DFT results

HSE06 (partly with r²SCAN force constants) + T-matrix and Boltzmann transport run on zinc-blende Ge0.5Si0.5, O at an interstitial site, ordered model, neutral, 1e20 defects/cm³, 300 K, relaxation-time approximation (remark: the same calculation in r2SCAN missed its lab check; from a small supercell, whose images affect the defect strongly; the real, disordered material conducts heat much less well; rough, as an atom is too loosely held to be harmonic) finished: phonon frequency at 50% cumulative lattice thermal conductivity = 1.7 THz, phonon mean free path Λ corresponding to a normalized cumulative thermal conductivity of 50% = 860 nm
r2SCAN run on hexagonal ruthenium (Ru) (space group P6_3/mmc, #194), mode I cleavage on (10-10), cut between atomic planes 1.56 Å apart finished: dangling-bond density of the as-cut surface = 52.1 per nm², P-wave modulus perpendicular to the plane = 603 GPa
r²SCAN on HSE06 geometries run on zinc-blende indium phosphide (space group F-43m, #216), In vacancy, charge -1, spin 1, about C2v symmetry, nucleus: In with 4 P at 2.55 to 2.57 Å, 2.56 Å from the atom with the most spin, mean of 6 alike (remark: a lower, rearranged state exists; the ground state is unsure; the isotropic part lacks core polarization; in a test radical the isotropic part was over 25% off the all-electron value) finished: indium-115 isotropic HFC constant = -43.5 MHz, axial component of the ¹¹⁵In hyperfine tensor, (A∥ − a_iso)/2 = 0.89 MHz
harmonic transition-state theory on r²SCAN+rVV10//rev-vdW-DF2 run on the reaction Ti(CH3NCH2)(N(CH3)2)2(Cp)* → Ti(N(CH3)2)2(Cp)* + CH3NCH2* on Si-terminated C49-TiSi2(021) (axes a < c < b) (remark: the same calculation in rev-vdW-DF2 missed its lab check on barriers) finished: base-10 logarithm of the forward reaction rate constant in s⁻¹ at 200 °C = 3.7, base-10 logarithm of the forward reaction rate constant in s⁻¹ at 300 °C = 5.2, base-10 logarithm of the forward reaction rate constant in s⁻¹ at 400 °C = 6.2, lg(k_rev/s⁻¹) at 300 °C, site-normalised, unit coverages = -2.8
PBE0-D3(BJ)//ωB97X-D3(BJ) run on the gas-phase ion-pair formation e⁻ + Si(OH)(OMe)3 → Si(OMe)3⁺ + OH⁻ + e⁻ (remark: not checked against measurements) finished: thermodynamic threshold energy at 0 K = 10.23 eV
HSE06-D3(BJ)//r²SCAN+rVV10 with a CCSD(T) cluster correction run on β-phase Si3N4 (0001) surface functionalized with OH at 6.0 groups/nm² and NH at 6.0 groups/nm², etch step (*N)2(*NH)Si(OH) + H2O(g) → (*N)2Si(OH)2···*NH2 (H2O adding across the Si-N back bond (to *NH)), 1.50 nm² cell (remark: r2SCAN+rVV10 missed its lab check on barriers; the surface is metastable, as it has a lower form) finished: intrinsic activation barrier (referenced to the adsorbed reactants) = 2.16 eV, barrier height relative to the separated reactants = 1.62 eV, reverse barrier = 0.59 eV
r2SCAN run on alpha-gallium nitride, Fe replacing Ga next to a native N interstitial, charge -1, Cs symmetry, local vibrational mode: the 2nd highest of 3 (remark: may lie within the host's longitudinal optical band) finished: modal KE fraction (N neighbor, 1.40 Å from defect N) = 0.29, fractional contribution of the defect's nitrogen atom to the kinetic energy of the mode = 0.28, modal KE fraction (nearby N, higher value of 2) = 0.14, fraction of the mode's kinetic energy on a nearby N atom (smaller contribution of 2 such atoms) = 0.09, polar angle θ of the displacement relative to c (defect N) = 75 °
HSE06+rVV10 on r²SCAN+rVV10 geometries run on one Li atom on free-standing monolayer 1H-MoS2 with a vacancy of one Mo and three of its S neighbours (cut from the upper face) (remark: the same calculation in r2SCAN+rVV10 missed its lab check) finished: E_bind at the most favourable binding site, free-atom reference, positive when bound = 2.87 eV, transition-state energy for penetration relative to the free atom = -2.61 eV, lowest-energy-site energy with respect to an adatom on the pristine monolayer = -0.94 eV, energy change from an adatom on the pristine sheet to the transition state for crossing the sheet = -0.68 eV